crystal & symmetry & functional & result \\
\hline
LaCoIrO6 & P312 & r2SCAN+U & mean electron mass 8.00 electron masses \\
tetragonal HgZr & P4/mmm, no. 123 & r2SCAN meta-GGA & density 11.3 g/cm³ \\